The reaction O-H* + HfCl4 → O-HfCl3* + HCl at a full inhibitor layer of benzoic acid (bound by PhCOOH + OH* → C7H5O2* + H2O; 5.0 per nm²), less one molecule per cell, on amorphous HfO2 with 6.7 OH per nm² (1.19 nm² cell, gas at 10 Pa) was studied in transition-state theory on ωB97M-V//r²SCAN+rVV10 (remark: not checked against measurements; a higher saddle may lie on the way; a surface atom is drawn up, over an unknown barrier; an unconfirmed saddle; one patch of a glass that a learned potential made; the inhibitors move aside, over an unknown barrier; with estimated vibrations), where its Arrhenius activation energy of the reaction from the adsorbed state at 250 °C equals 0.55 eV, its log10(k/s⁻¹) from the adsorbed state at 250 °C equals 6.8 and its lg of the reactive collision probability at the surface at 250 °C equals -4.4.